formula  case  functional  remark  apparent activation energy relative to the separated reactants [eV]  E_TS(inhibited) − E_TS(uninhibited), each at its best site [eV]
amorphous SiO2 surface bearing 4.1 OH groups per nm²  reaction Ru(acac)2(CO)2 → Ru(acac)2(CO)* + CO (Ru(acac)2(CO)2 = bis(acetylacetonato)dicarbonylruthenium) at a full inhibitor layer of (dimethylamino)trimethylsilane (bound by SiMe3(NMe2) + H* → SiC3H9* + C2H7N; 2.8 per nm²), less one molecule per cell,, cell footprint 1.45 nm²  rev-vdW-DF2//r2SCAN+rVV10  not checked against measurements; an unconfirmed saddle; one patch of a glass that a learned potential made; the slab has a lower form  1.53  0.62